{"compound": "wurtzite-phase Al0.67Sc0.33N(0001) layer between two molybdenum (110) contacts held at the same potential", "system": "8 cation planes thick, ordered alloy with zigzag chains of the rarer cation, bcc Mo strained to fit the film, abrupt single-domain model, with Al in place of the metal of the electrode's first plane at its top interface, polarized toward the top interface", "method": "r²SCAN+rVV10", "remark": "not checked against measurements", "mean bulk cation–anion polar displacement along the out-of-plane direction [Å]": 0.50}